Calculated properties

formula	system	theory	remark	-1/-2 trap level above the valence band edge of amorphous InGa₃Zn₂O₈ [eV]	trap depth below the conduction band of amorphous InGa₃Zn₂O₈, -1/-2 transition [eV]	-1/-2 trap level above the valence band edge of amorphous Al₂O₃ [eV]	trap depth below the conduction band of amorphous Al₂O₃, -1/-2 transition [eV]
O interstitial near the amorphous Al₂O₃/amorphous InGa₃Zn₂O₈ interface	1.2 Å into the amorphous Al2O3 from interface 2, bonded to 1 Ga + 1 O + 1 Zn at charge +2, bonded to 2 Al + 1 Zn at charge -2	hybrid DFT (HSE06)	one site in one model; a metastable level; includes a wider rearrangement of the stack; not converged with the cell's size; this method missed its lab check	1.80	1.06	1.45	3.99